According to AM05, hexagonal Co₂Ge (space group P6₃/mmc) has a heat of formation of -0.19 eV per atom.